[rev-vdW-DF2] a 5-layer stack of WS2 in AbA CaC AbA CaC AcA stacking, sites lettered from the bottom, anions in capitals (remark: not checked against measurements): spacing between the facing atomic planes of layers 1 and 2 (from the bottom) = 3.051 Å, spacing between the facing atomic planes of layers 2 and 3 (from the bottom) = 3.050 Å, spacing between the facing atomic planes of layers 3 and 4 (from the bottom) = 3.050 Å, spacing between the facing atomic planes of layers 4 and 5 (from the bottom) = 3.056 Å
[RPBE//r2SCAN+rVV10] hydroxylated MgO(111) with 13.1 bridging OH groups nm⁻², reaction OH* + CF3COOH → O2CCF3* + H2O (surface group's replacement), 0.91 nm² surface cell (remark: not checked against measurements): adsorption energy before reaction (negative if bound) = 0.19 eV, reaction energy (from the separated reactants to the separated products) = -0.25 eV, reaction energy (from the separated reactants to the adsorbed products, before desorption) = -0.46 eV, desorption energy of the gaseous product = 0.21 eV
[rev-vdW-DF2//r2SCAN+rVV10] hydroxylated monoclinic ZrO2(-111), with 4.5 bridging OH per nm², reaction O-H* + HfI4 → O-HfI3* + HI, 1.33 nm² cell (remark: r2SCAN+rVV10 missed its lab check on barriers; a lower path may exist; includes a rearrangement of the surface; other bonds change too): activation barrier (from the adsorbed state) = 1.14 eV
[PBEsol ΔSCF on r2SCAN+rVV10 geometries] am-InGaZnO4 with a surface OH concentration of 6.9 per nm², O atom (in Cl4HOSi2; bonded to H and Si; donating an H bond to O) of the adsorbed product of the step O-Si(SiCl3)Cl2* + H2O → O-Si(SiCl3)Cl(OH)* + HCl (earlier: Si2Cl6 binds at O-H and loses Cl as HCl; SiCl3 = trichlorosilyl), coverage 0.86 × 10¹⁴ cm⁻² (remark: its lab check passed, but had no case like this; one small patch, and a learned potential made the glass; the surface is metastable, as it has a lower form; the product may have lower forms): core-level O 1s binding energy (from the vacuum level of the adsorbate-free surface, calibrated to one measured line) = 536.71 eV, core-level O 1s binding-energy shift (relative to the substrate's own line) = 2.07 eV
[harmonic transition-state theory on rev-vdW-DF2] reaction SiI* + H* → HI* + Si* on Si-terminated tetragonal MoSi2(112) precovered with 7.3 Si per nm², surface cell area 1.24 nm² (remark: this method missed its lab check on clean surfaces' barriers; the surface itself rearranges; the layer rearranges into a lower form than its reference; an adsorbed state may be short-lived; the search may have missed a lower arrangement of the layer; only an estimate, as no saddle converged): log10 of the forward rate constant in s⁻¹ (200 °C, per site at unit coverages) = -12.0, log10 of the forward rate constant in s⁻¹ (300 °C, per site at unit coverages) = -7.8, log10 of the forward rate constant in s⁻¹ (400 °C, per site at unit coverages) = -4.9
[ωB97M-V/SMD//B3LYP-D4] aqueous cleavage of the Si-Si bond of Si(SiH3)(NH2)(OH)-SiH3 (a cluster model of silicon with nitrogen) by water, pure water, 3 explicit water molecules added, via the associative pathway (remark: this method missed its lab check; the change with temperature is unreliable): Gibbs energy barrier at 80 °C (largest rise from the reactants or any minimum reached first) = 82.7 kJ/mol, log10 of the Eyring rate per bond in s⁻¹ (80 °C, in pure water) = 0.6, Gibbs energy barrier at 160 °C (largest rise from the reactants or any minimum reached first) = 97.4 kJ/mol, log10 of the Eyring rate per bond in s⁻¹ (160 °C, in pure water) = 1.2
[optB88-vdW//r2SCAN+rVV10] amorphous Si3N4 with 4.3 NH2 and 4.3 NH per nm², reaction N-H* + SiH3(NiPr2) → N-SiH3* + HNiPr2 (SiH3(NiPr2) = (diisopropylamino)silane), 1.16 nm² cell (remark: r2SCAN+rVV10 missed its lab check on barriers; a lower path may exist; its edge-sharing tetrahedra may be unusually reactive; one patch of a glass that a learned potential made; the slab has a lower form): activation barrier (from the adsorbed state) = 1.24 eV, transition-state energy (relative to the separated reactants) = 0.42 eV
[r2SCAN meta-GGA] Rh (rhodium) (space group Fm-3m), migration of the P interstitial, highest-energy TS for 3D migration, P neighbors: 4 Rh: Bader charge of P = 0.90 e, Bader volume of P = 9.1 Å³
[DFT-LDA] anatase TiO2 with 1 Y for Ti and 1 interstitial Li in 8 formula units, lowest arrangement found, stress-free, space group Cm, the ideal anatase cell's axes a ≤ b, single domain at 0 K and fixed strain (remark: the same calculation in r2SCAN+rVV10 missed its lab check; a very soft mode makes the permittivity uncertain along one axis; functionals give different space groups; the cell is polar, so this may be a frozen ferroelectric's response): mean static permittivity = 83.7, static permittivity along a = 42.6, static permittivity along b = 188, static permittivity along c = 20.8
[PBE0-D3(BJ)//ωB97X-D3(BJ)] gas-phase dissociative electron attachment e⁻ + WO2Me2 → W(O)Me2⁻ + O (remark: not checked against measurements): thermochemical threshold energy at 0 K = 6.56 eV
[r2SCAN+rVV10] single Ir adatom on suspended monolayer 1H (trigonal prismatic) MoS2 with one Mo site occupied by Re, at the transition state for crossing the sheet: shortest Ir-Mo distance = 2.58 Å, deformation energy of the sheet = 6.77 eV
[RPBE on rescaled PBEsol geometries] Al3Sc (scandium trialuminide), open ledge with line direction [11-2] on the (111)-oriented surface, L12 structure, unreconstructed, one layer high, from the vicinal (243) surface with terraces 8.6 Å wide, lowest-energy edge termination in PBEsol at midway chemical potentials, whose least coordinated atom is Sc with 6 neighbours, with 0.33 more Sc atoms per period than the crystal and its terraces would have (remark: the same calculation in r2SCAN+rVV10 missed its lab check): step formation energy per period (chemical potentials midway between the pure elements' limits) = 1135 meV, step formation energy per length (chemical potentials midway between the pure elements' limits) = 112.0 meV/Å, step formation energy per period (Al-rich, at pure Al's chemical potential) = 1425 meV, step formation energy per period (Sc-rich, at pure Sc's chemical potential) = 846 meV